DFT results

monoclinic Zn2Ti2SnO8 in C2/m was studied in PBEsol, where its formation energy equals -2.24 eV per atom.
cubic IrSi in Pm-3m was studied in PBEsol, where its DOS near E_F (about ±0.2 eV) equals 1.157 states/eV per atom and its mean magnitude of the group velocity on the Fermi surface equals 3.212 10⁵ m/s.
trigonal CsInBiH in P3m1 (-2% (0001) biaxial strain) was studied in r2SCAN, where its median optical transition energy equals 2.835 eV, its ΔE vs. the undeformed cell equals 5.122 meV per atom and its direction-averaged in-plane stress σ_ip (positive for tension) equals -1.178 GPa.
monoclinic Ba2Y2O5 in C2/m was studied in r2SCAN, where its average electron effective mass equals 0.71 m_0.
orthorhombic PbSn2HgTe4 in Cmmm was studied in r2SCAN, where its cell volume per atom equals 31.8 Å³ per atom.
Bi4Se3Te3 in R3m (+2.4% uniaxial strain along [11-20], other dimensions held) was studied in r2SCAN+D3(BJ), where its calculated direct gap E_g,dir equals 0.420 eV.
tetragonal K2HgSiTe4 in I-42m (+1.5% [001] uniaxial strain) was studied in r2SCAN, where its cell volume per atom equals 34.1 Å³ per atom.
Within PBEsol, layered hexagonal MgMoN2 is found to have an average electron effective mass of 0.59 m_0.
Within PBEsol, rhombohedral InTlCl6 in R-3 is found to have a calculated bandgap energy of 1.34 eV.
Within PBEsol, tetragonal Al5PtNi2 in I4/mmm is found to have a DOS near E_F (about ±0.2 eV) of 0.259 states/eV per atom.
Within SCAN, tetragonal LaYLiAl in P4mm is found to have a DOS near E_F (about ±0.2 eV) of 0.605 states/eV per atom and a mean magnitude of the group velocity on the Fermi surface of 2.786 10⁵ m/s.
trigonal TaNb2SiC4 in P3m1 (P3m1 ordered phase, 20% dissimilar pairs) was studied in BEEF-vdW (remark: doubtful: it includes the strain energy of another functional's geometry), where its relative energy taking the P3m1 atomic ordering with 40% unlike-species pairs as zero equals 2.052 meV per atom.
A two-dimensional crystal of ScAlCl6 (biaxial in-plane strain ε = +1.5%) was studied in SCAN, where its calculated bandgap energy equals 4.34 eV.
Ti2MnPt2CuMg2 in P-4m2 was studied in HSE06, where its formation energy equals -0.40 eV per atom.
Within r2SCAN, orthorhombic CsPbBr3 (remark: doubtful: it includes the strain energy of another functional's geometry) is found to have a relative energy E_rel (reference: Pm-3m structure) of -13.36 meV per atom.
triclinic ordered NiBr0.5Cl1.5 in P-1 (P-1 ordered phase, 50% dissimilar pairs) was studied in B3LYP (remark: doubtful: it includes the strain energy of another functional's geometry), where its relative energy taking the P1 atomic ordering with 50% unlike-species pairs as zero equals -1.431 meV per atom.
Within BLYP, trigonal CdHg2Te3 in P-3m1 is found to have a calculated bandgap energy of 0.00 eV.
TaNb2WSe8 in Imm2 was studied in rev-vdW-DF2, where its calculated bandgap energy equals 0.00 eV.
Within PBEsol, LaMnPtGe2 in I-4m2 is found to have a cell volume per atom of 18.7 Å³ per atom.
monoclinic Au2HgGeTe2S2 in C2 was studied in HSE06, where its calculated bandgap energy equals 0.52 eV.
orthorhombic Ti2BiSb3 in Fmm2 (+0.5% (001) biaxial strain) was studied in r2SCAN, where its DOS near E_F (about ±0.2 eV) equals 0.307 states/eV per atom, its ΔE vs. the undeformed cell equals 0.510 meV per atom and its direction-averaged in-plane stress σ_ip (positive for tension) equals 0.851 GPa.
β-PbO (+1% [010] uniaxial strain) was studied in AK13, where its median optical transition energy equals 6.078 eV.
Within PBEsol, Hf2CAs in P63/mmc (-1% biaxial strain in the (0001) plane) is found to have a cell volume per atom of 15.3 Å³ per atom.
cubic Tl2SnCl6 in Fm-3m (+0.75% (001) biaxial strain) was studied in PBEsol (remark: doubtful), where its directionally averaged hole effective mass (harmonic mean) equals 1.441 m_0.